DFT results

InGaZnO4 in a low-density amorphous state at 5.53 g/cm³, O atom (bonded to 3 In and 1 Zn; 3.61 Å from the defect) at interstitial H (charge -1; as a hydroxyl; nearest metals Zn at 2.4 Å, Ga at 2.5 Å, In at 2.5 Å, In at 2.8 Å and Ga at 3.2 Å) by DFT-r2SCAN (remark: not checked against measurements; a learned potential made the glass; metals trap two of the electrons, and in HSE06 such forms are almost never as stable as charge +1; includes a lasting rearrangement of the glass; without the cell's charged background, about 0.2 eV higher per unit of positive charge; with the core hole its sign may differ) -> initial-state O 1s binding energy relative to the average for oxygen in the defect-free film -0.07 eV, ΔEB(O 1s, initial state) with respect to the same site in the defect-free cell -0.04 eV